First-principles data

| Compound | System | Functional | Remark | Segregation energy from layer 9 to the surface layer, negative if favorable [eV] | Energy of the atom in the second layer relative to the ninth layer [eV] | E_seg, 9th → 3rd layer, between dimer rows (negative if favorable) [eV] | ΔE(9→3) under a dimer row, negative when favorable [eV] | ΔE_seg (L9 → L4, trough site between dimer rows), <0 favourable [eV] | Segregation energy from the ninth to the fourth atomic layer (under a dimer row), negative if favourable [eV] |
|---|---|---|---|---|---|---|---|---|---|
| Si(001) surface with a 2×1 surface unit cell and H termination | neutral Ge atom on Si's site, 2.36 nm² surface cell | r²SCAN+rVV10 | this method missed its lab check | 0.09 | -0.02 | -0.03 | 0.02 | -0.04 | 0.03 |